crystal; system; method; remark; result
Si(100)-(2×1):H with H–Si–Si–H dimers; "surface Si atom (bonded to H and 2 Si, and to Ni of the adsorbate; 0.3 Å above the adsorbate-free surface's top heavy atom) beside the adsorbed product of the step Si-H* + NiCp2 → Si-Ni(C5H5)* + CpH, adsorbed at an areal density of 0.85/nm²"; r2SCAN ΔSCF on r2SCAN+rVV10 geometries; "its lab check passed, but had no case like this; the product may have lower forms"; "Si 2p3/2 core ionization energy (relative to the vacuum level of the surface with no adsorbate, calibrated using one experimental peak) 104.19 eV; ΔBE(Si 2p3/2) vs. the substrate peak 0.34 eV; initial-state contribution to the substrate-referenced silicon 2p3/2 binding-energy shift 0.16 eV; final-state (screening) contribution to the Si 2p3/2 binding energy shift from the substrate line 0.18 eV"
bare, unpassivated (001) surface of the C54 polymorph of TiSi₂; "surface Si atom (bonded to Si and Ti, and to N and Co of the adsorbate; 0.3 Å above the adsorbate-free surface's top heavy atom) beside reacted Co(CO)3(NO) (split into C3CoO3 (on Si and Ti), N (on Si and Ti) and O (on Si and Ti)), adsorbed at an areal density of 0.64/nm²"; r2SCAN ΔSCF on r2SCAN+rVV10 geometries; "its lab check passed, but had no case like this; the thin slab distorts; the surface is metastable, as it has a lower form; other products may be lower"; "Si 2p3/2 binding energy (referenced to the Fermi level, calibrated to one measured line) 100.14 eV; ΔBE(Si 2p3/2) vs. the substrate peak 1.17 eV; initial-state contribution to the substrate-referenced silicon 2p3/2 binding-energy shift 1.08 eV; final-state (screening) contribution to the Si 2p3/2 binding energy shift from the substrate line 0.09 eV"
bare β-Si₃N₄ (0001) surface; "Si atom (bonded to 3 C and N; Si-C 1.86 to 1.88 Å, Si-N 1.88 Å) of intact adsorbed SiMe3(NHSiMe3), adsorbed at an areal density of 0.67/nm²"; r2SCAN ΔSCF on r2SCAN+rVV10 geometries; "its lab check passed, but had no case like this; the surface is metastable, as it has a lower form; at best metastable, as a reacted form is lower"; "Si 2p3/2 core ionization energy (relative to the vacuum level of the surface with no adsorbate, calibrated using one experimental peak) 106.91 eV; ΔBE(Si 2p3/2) vs. the substrate peak 0.10 eV; initial-state contribution to the substrate-referenced silicon 2p3/2 binding-energy shift -0.15 eV; final-state (screening) contribution to the Si 2p3/2 binding energy shift from the substrate line 0.25 eV"
amorphous HfO2 with 6.7 OH per nm²; Si atom (bonded to 2 H, and to 2 O and 2 Hf of the surface) of intact adsorbed SiH2, coverage 0.84 per nm²; HSE06 ΔSCF on r2SCAN+rVV10 geometries; "its lab check passed, but had no case like this; one small patch, and a learned potential made the glass; at best metastable, as a reacted form is lower; a bond of the surface opens"; Si 2p3/2 core ionization energy (relative to the vacuum level of the surface with no adsorbate, calibrated using one experimental peak) 105.18 eV